First-principles data

| Compound | Case | Theory | Remark | Transition level above valence band of amorphous In3GaZn2O8 (+3/+2) [eV] |
|---|---|---|---|---|
| C on O's site with added H near the interface of amorphous Al2O3 on amorphous In3GaZn2O8 | 0.3 Å into the amorphous Al2O3 from interface 1 | TASK | one site in one model; one charge is only metastable; includes a wider rearrangement of the stack; its depth differs with its charge; the same calculation in HSE06 missed its lab check | 3.20 |